Simulation summary

r2SCAN+rVV10 predicts that tetragonal LaSbOTe2 in No. 129 has a Te 5p partial density of states at the Fermi level per eV per Te atom of 0.018.